## Ta₂W₂CN₃ (100) surface (Imm2), 7.3 Å thick
PBEsol results
surface formation energy: 3.24 J m⁻²

## YPtZn (110) surface (I4mm), 5.0 Å thick
PBEsol results
surface formation energy: 0.96 J m⁻²